Computed values

At the MACE-MPA-0 (machine-learned potential) level, Hf₂SnSe₆ in Immm (at a pressure of 4 GPa) shows a V/N of 22.7 Å³ per atom.

According to DFT (LDA), ordered TaS₀.₅Se₁.₅ in R3m (-1.5% biaxial strain parallel to (0001)) (remark: doubtful) has a N(E) within ~0.4 eV of EF of 0.635 states/eV per atom.

According to rev-vdW-DF2, NbSTe in P6₃mc (remark: doubtful: it includes the strain energy of another functional's geometry) has a formation energy of -0.77 eV per atom.

At the SCAN level, NbSi3C2Ge2 in Amm2 (at 10 GPa) shows a N(E) within ~0.2 eV of EF of 0.276 states/eV per atom.

At the WC level, LaYAl₂O₆ in R32 shows a V/N of 10.5 Å³ per atom.

According to DFT-PBE, CdH₂ in Fm-3m has a V/N of 11.0 Å³ per atom.

At the DFT (r2SCAN) level, L12 Au₃Cu (remark: doubtful) shows a N(E) within ~0.2 eV of EF of 0.244 states/eV per atom.

According to HSE06@PBE, ordered GeS₀.₂₅Se₁.₇₅ in C2 (+1% biaxial strain parallel to (010)) has a theoretical smallest direct gap of 2.744 eV.

According to PET-OMat-S (machine-learned potential), FeNiB in Ima2 has a V/N of 8.9 Å³ per atom.

According to r²SCAN+D3(BJ), Cd₂SnSiO₆ in R3 (in the unit cell of Mg₂SnSiO₆) (remark: doubtful) has a harmonic mean of the directional hole effective masses of 1.765 m_0.

At the PET-OMAD-S (machine-learned potential) level, ScAl₂B₅N₈ in Cm shows a formation energy of -1.00 eV per atom.

At the PET-MAD-S 1.6 (machine-learned potential) level, Cd5Zn3Te8 in Cm (remark: without LO-TO splitting) shows a maximum zone-center phonon frequency (no LO-TO splitting) of 183 cm⁻¹.

According to DFT-PBEsol, rutile TiO2 in P42/mnm (+2% uniaxial strain along [001], other dimensions held) has a ⟨dNN⟩ of 1.963 angstrom, a shortest O–X distance (X in the first shell) of 1.963 angstrom and a longest O bond length in the first coordination shell of 1.982 angstrom.

According to DFT-PBEsol, chalcopyrite CdSnAs₂ in I-42d has a V/N of 28.0 Å³ per atom.

At the DFT-PBE level, ScIn2GaO6 in R3 (-1.5% biaxial strain in the (0001) plane) shows a V/N of 11.9 Å³ per atom.

At the SevenNet-0 (machine-learned potential) level, KSn₂ in Fd-3m shows a formation energy of -0.22 eV per atom.